a-SiO₂ slab with 4.1 surface OH per nm², tetraisopropoxohafnium adsorbed on a full inhibitor layer of (dimethylamino)trimethylsilane (bound by SiMe3(NMe2) + H* → SiC3H9* + C2H7N; 2.8 per nm²), less one molecule per cell,, 1.45 nm² supercell by r2SCAN+rVV10 (remark: crowded by its periodic images; one patch of a glass that a learned potential made; the slab has a lower form) → minimum Hf(molecule)–H(inhibitor) distance 2.90 Å, precursor Hf height relative to the top of the undisturbed layer (highest heavy atom) 2.2 Å, Bader net charge of the adsorbate 0.01 e
clean (110) surface of tungsten, methoxo(methyl)bis(methylcyclopentadienyl)hafnium adsorbed on a full inhibitor layer of ethanol (bound by EtOH → C2H5O* + ½ H2; 6.7 per nm²), less one molecule per cell,, 1.48 nm² supercell by r2SCAN+rVV10 (remark: the reference layer relaxed to a lower form) → minimum Hf(molecule)–H(inhibitor) distance 3.34 Å, precursor Hf height relative to the top of the undisturbed layer (highest heavy atom) 3.3 Å, Bader net charge of the adsorbate 0.00 e
clean (111) surface of copper, methoxo(methyl)bis(methylcyclopentadienyl)hafnium adsorbed on a full inhibitor layer of butylphosphonic acid (bound by BuPO3H2 → PC4H10O3* + ½ H2; 5.4 per nm²), less one molecule per cell,, 1.48 nm² supercell by r2SCAN+rVV10 (remark: the reference layer relaxed to a lower form) → minimum Hf(molecule)–H(inhibitor) distance 3.19 Å, precursor Hf height relative to the top of the undisturbed layer (highest heavy atom) 3.5 Å, Bader net charge of the adsorbate 0.01 e
bare TiN(100) surface, HfCl4 adsorbed on a full inhibitor layer of butanethiol (bound by BuSH → C4H9S* + ½ H2; 5.6 per nm²), less one molecule per cell,, 1.78 nm² supercell by r2SCAN+rVV10 (remark: the reference layer relaxed to a lower form) → minimum Hf(molecule)–H(inhibitor) distance 2.95 Å, precursor Hf height relative to the top of the undisturbed layer (highest heavy atom) 2.7 Å, Bader net charge of the adsorbate 0.00 e
a-HfO₂ slab with 6.7 surface OH per nm², HfCl4 adsorbed on a full inhibitor layer of 2,2,6,6-tetramethyl-3,5-heptanedione (enol) (bound by Hthd + OH* → C11H19O2* + H2O; 1.7 per nm²), 1.19 nm² supercell by r2SCAN+rVV10 (remark: one patch of a glass that a learned potential made) → minimum Hf(molecule)–H(inhibitor) distance 3.09 Å, precursor Hf height relative to the top of the undisturbed layer (highest heavy atom) -0.1 Å, Bader net charge of the adsorbate 0.00 e
clean (0001) surface of ruthenium, HfCl4 adsorbed on a full inhibitor layer of hexanethiol (bound by HexSH → C6H13S* + ½ H2; 5.7 per nm²), less one molecule per cell,, 1.57 nm² supercell by r2SCAN+rVV10 → minimum Hf(molecule)–H(inhibitor) distance 3.20 Å, precursor Hf height relative to the top of the undisturbed layer (highest heavy atom) 1.1 Å, Bader net charge of the adsorbate -0.04 e
a-Si₃N₄ surface bearing 4.3 NH₂ groups and 4.3 NH groups per nm², tetrakis(dimethylamido)hafnium adsorbed on a full inhibitor layer of pivalic acid (bound by tBuCOOH + NH2* → C5H9O2* + NH3; 3.4 per nm²), 1.16 nm² supercell by r2SCAN+rVV10 (remark: one patch of a glass that a learned potential made; the slab has a lower form) → minimum Hf(molecule)–H(inhibitor) distance 3.44 Å, precursor Hf height relative to the top of the undisturbed layer (highest heavy atom) 2.9 Å, Bader net charge of the adsorbate 0.01 e